First-principles data

NiBe3 (Immm); r²SCAN; crystallographic density Dx: 4.28 g/cm³; energy relative to competing phases: 4 meV atom⁻¹; cohesive energy per atom: 4.31 eV per atom; density of states at the Fermi level: 0.21 per eV per atom
ZrTaPt₂Zn₂ intermetallic (No. 59); r²SCAN; crystallographic density Dx: 13.15 g/cm³; energy relative to competing phases: 36 meV atom⁻¹; cohesive energy per atom: 5.34 eV per atom; density of states at the Fermi level: 0.41 per eV per atom
Li8Mg4Hg3CdP8 (P-4); r²SCAN; crystallographic density Dx: 4.19 g/cm³; energy relative to competing phases: 24 meV atom⁻¹; cohesive energy per atom: 2.69 eV per atom
osmium aluminum silicide Os₄AlSi₃ (No. 123); r²SCAN; crystallographic density Dx: 14.13 g/cm³; energy relative to competing phases: 1 meV atom⁻¹; cohesive energy per atom: 6.64 eV per atom; density of states at the Fermi level: 0.29 per eV per atom
Ag₂SiO₃ (No. 19); r²SCAN; crystallographic density Dx: 6.01 g/cm³; energy relative to competing phases: 13 meV atom⁻¹; cohesive energy per atom: 4.71 eV per atom [lab value: density 6070 kg/m³, or 6.07 g/cm³ (orthorhombic)]
Sc₈Co₇Rh intermetallic (No. 221); r²SCAN; crystallographic density Dx: 5.81 g/cm³; energy relative to competing phases: 2 meV atom⁻¹; cohesive energy per atom: 4.81 eV per atom; density of states at the Fermi level: 0.26 per eV per atom
ZnFeO2 (P-4m2); r²SCAN+U; crystallographic density Dx: 5.25 g/cm³; energy relative to competing phases: 49 meV atom⁻¹
bismuth selenide BiSe₂ (No. 12); r²SCAN+rVV10; crystallographic density Dx: 7.30 g/cm³; energy relative to competing phases: 15 meV atom⁻¹; cohesive energy per atom: 3.00 eV per atom
Be₂LiBO₄ (No. 82); r²SCAN; crystallographic density Dx: 3.00 g/cm³; energy relative to competing phases: 90 meV atom⁻¹; cohesive energy per atom: 6.02 eV per atom
AuGeTe₃ (No. 160); r²SCAN+D4; crystallographic density Dx: 8.37 g/cm³; energy relative to competing phases: 59 meV atom⁻¹; density of states at the Fermi level: 0.46 per eV per atom
francium zirconium oxide Fr₂ZrO₃ (No. 64); GGA-PBEsol; crystallographic density Dx: 6.41 g/cm³; energy relative to competing phases: 66 meV atom⁻¹
Zr₃C₂Cl₂ (No. 164); r²SCAN; crystallographic density Dx: 5.06 g/cm³; energy relative to competing phases: 15 meV atom⁻¹; cohesive energy per atom: 6.50 eV per atom; density of states at the Fermi level: 0.21 per eV per atom
BiSbTeSe₂ (No. 160); r²SCAN; crystallographic density Dx: 6.56 g/cm³; energy relative to competing phases: 51 meV atom⁻¹; cohesive energy per atom: 2.69 eV per atom
OF₇P (No. 2); r²SCAN+rVV10; crystallographic density Dx: 2.56 g/cm³; energy relative to competing phases: 32 meV atom⁻¹; cohesive energy per atom: 3.29 eV per atom
ScBeB2 (Cmcm); r²SCAN; crystallographic density Dx: 3.31 g/cm³; energy relative to competing phases: 39 meV atom⁻¹; cohesive energy per atom: 5.69 eV per atom; density of states at the Fermi level: 0.19 per eV per atom
Na2LuO2 (P-3m1); r²SCAN+rVV10; crystallographic density Dx: 5.04 g/cm³; energy relative to competing phases: 44 meV atom⁻¹; cohesive energy per atom: 4.96 eV per atom; density of states at the Fermi level: 0.08 per eV per atom
rock-salt ScAs; r²SCAN; crystallographic density Dx: 4.85 g/cm³; cohesive energy per atom: 5.04 eV per atom; density of states at the Fermi level: 0.107 per eV per atom [lab value: cohesive energy 4.9 eV per atom (heats of formation)]
LaNF (C2/m); r²SCAN; crystallographic density Dx: 5.95 g/cm³; energy relative to competing phases: 130 meV atom⁻¹; cohesive energy per atom: 5.82 eV per atom
NbTeI₃ (No. 13); r²SCAN+rVV10; crystallographic density Dx: 5.59 g/cm³; energy relative to competing phases: -17 meV atom⁻¹; cohesive energy per atom: 3.28 eV per atom
magnesium indium boride Mg₂InB₂ (No. 194); r²SCAN; crystallographic density Dx: 4.25 g/cm³; cohesive energy per atom: 3.78 eV per atom; density of states at the Fermi level: 0.204 per eV per atom
sodium tungsten oxide Na₃W₂O₇ (No. 36); GGA-PBEsol; crystallographic density Dx: 6.26 g/cm³; energy relative to competing phases: 29 meV atom⁻¹; density of states at the Fermi level: 0.30 per eV per atom
rubidium niobium selenide RbNb₃Se₃ (No. 11); r²SCAN; crystallographic density Dx: 5.44 g/cm³; energy relative to competing phases: 15 meV atom⁻¹; cohesive energy per atom: 4.90 eV per atom; density of states at the Fermi level: 0.44 per eV per atom
Be8BAsSe2S6 (P3m1); r²SCAN; crystallographic density Dx: 3.13 g/cm³; energy relative to competing phases: 46 meV atom⁻¹; cohesive energy per atom: 4.44 eV per atom
zirconium carbide Zr₄C₃ (No. 12); GGA-PBEsol; crystallographic density Dx: 6.52 g/cm³; energy relative to competing phases: 12 meV atom⁻¹; density of states at the Fermi level: 0.35 per eV per atom